r2SCAN+rVV10 run on bare Ta(110) surface, surface Ta atom (bonded to 10 Ta, and to F and Mo of the adsorbate; 0.1 Å above the adsorbate-free surface's top heavy atom; one of 2 alike) beside reacted MoF6 (split into F4Mo (on Ta) and 2 × F (on Ta)), 0.81 nm⁻² coverage (remark: other products may be lower) finished: shortest bond length Ta-Ta = 2.81 Å, longest bond length Ta-Ta = 3.36 Å, bond length Ta-F (to the adsorbate) = 2.14 Å, bond length Ta-Mo (to the adsorbate) = 2.57 Å